When H2O adsorbed on a full inhibitor layer of ethanol (bound by EtOH → C2H5O* + ½ H2; 5.7 per nm²) on clean Ru(0001) surface (1.57 nm² surface unit cell) is calculated with transition-state theory on rev-vdW-DF2//r2SCAN+rVV10 (remark: r2SCAN+rVV10 missed its lab check on layers' densities and losses; includes a rearrangement of the surface), the log10 of the rate constant of molecular desorption in s⁻¹ (150 °C) is 12.2.
When the gas-phase reaction Ga(nBu)Cl2 → GaCl2 + nBu is calculated with PBE0-D3(BJ) (remark: not checked against measurements), the bond dissociation enthalpy at 298 K is 292.9 kJ/mol and the reaction entropy at 298 K and 1 bar is 196 J/(mol K).
When the reaction Rh(EtCp)* → Rh(cyclo[C(CHCH3)CHCHCHCH])* + H* on Rh(111) is calculated with r2SCAN+rVV10//rev-vdW-DF2 (remark: this method puts whole depositions too far uphill; the slab's lower magnetic state isn't used), the reaction energy (each species adsorbed separately) is -0.47 eV.
When the intermediate in the aqueous cleavage of the Si-Cl bond of SiH(SiH3)2-Cl (a cluster model of silicon after a halogen's etch) by F⁻ (3 further explicit waters, etchant at 1 mol/L, associative path; at this point: adduct) is calculated with B3LYP-D4/C-PCM, the Si-Cl distance (bond to the leaving group) is 2.790 Å, the Si-F distance (new bond) is 1.707 Å and the angle between the new bond and the bond to the leaving group is 178 degrees.
When the initial uptake of isopropoxodimethylaluminium with no inhibitor on clean copper (111) versus OH-terminated amorphous Al2O3 (7.2 OH/nm²) (precursor partial pressure 10 Pa) is calculated with transition-state theory on rev-vdW-DF2//r2SCAN+rVV10 (no better than guessing on published processes) (remark: this method missed its lab check on sticking probabilities; first steps on ideal surfaces, not a film's selectivity; one patch of a glass that a learned potential made; the slab has a lower form; this approach missed its lab check on selectivity; uptake on Al2O3 may be too high; uptake on Cu(111) may be too high), the log10 of the uptake rate on Cu(111) over that on Al2O3 (150 °C) is -0.4.
We ran HSE06 on r2SCAN+rVV10 geometries on antipolar orthorhombic (Pbca) ZrO2 with Si on 12.5% of the cation sites, with the dopants filling adjacent cation planes in turn, normal to the polar phase's b axis (stress-free, Zr28Si4O64 cell) (remark: not checked against measurements) and found that its theoretical band gap (counting any defect levels) is 4.84 eV.
When adsorbed Ti(CH3)2 + adsorbed H → adsorbed Ti(CH3) + adsorbed CH4 on Al-terminated Al3Ti(110) is calculated with rev-vdW-DF2 (remark: this method puts whole depositions too far uphill), the reaction energy (each species adsorbed separately) is 0.18 eV.
When In4PdSr (space group No. 63) (DFT-r2SCAN optimised structure, a_0 < c_0 < b_0) is calculated with r2SCAN with spin–orbit coupling + Boltzmann transport with a constant relaxation time (remark: the same calculation in r2SCAN missed its lab check on Hall coefficients for a constant mean free path; a component's sign depends on the scattering that is assumed), the ordinary weak-field Hall coefficient at 295 K (negative if electron-like) (field along a) is -0.453 ×10⁻¹⁰ m³/C, the ordinary weak-field Hall coefficient at 295 K (negative if electron-like) (field along b) is 0.095 ×10⁻¹⁰ m³/C, the ordinary weak-field Hall coefficient at 295 K (negative if electron-like) (field along c) is 1.76 ×10⁻¹⁰ m³/C and the ordinary weak-field Hall coefficient at 295 K (negative if electron-like) (averaged over directions) is 0.469 ×10⁻¹⁰ m³/C.